| crystal | space group | method | L* | a* (CIELAB colour) | yellowness (b*) | CIELAB chroma |
|---|---|---|---|---|---|---|
| YScRh₂Ga₄ | Amm2 | r²SCAN | 76 | 6 | 3 | 6 |
| MnFe₃Al₄ | P4/mmm | r²SCAN | 76 | 2 | 2 | 2 |